DFT results

According to r²SCAN, InBa2Na2 (P4/mbm) has a spin polarization P of the electric current (P < 0 for minority spin) of 0.00 %, a lowest Drude plasma frequency in any crystal direction of 1.96 eV, a plasma frequency maximized over polarization directions of 2.04 eV, a ρ0λ of 33.6 10⁻¹⁶ Ω m², a product of bulk resistivity and mean free path along the most favourable axis of 30.7 10⁻¹⁶ Ω m² and a resistivity scaling figure of merit ρ0 × λ (worst axis) of 35.2 10⁻¹⁶ Ω m².

At the r²SCAN level, Pt2TiLi (I4/mmm) shows a spin polarization P of the electric current (P < 0 for minority spin) of 0.00 %, a lowest Drude plasma frequency in any crystal direction of 2.28 eV, a plasma frequency maximized over polarization directions of 7.35 eV, a ρ0λ of 13.9 10⁻¹⁶ Ω m², a product of bulk resistivity and mean free path along the most favourable axis of 5.5 10⁻¹⁶ Ω m² and a resistivity scaling figure of merit ρ0 × λ (worst axis) of 57.5 10⁻¹⁶ Ω m².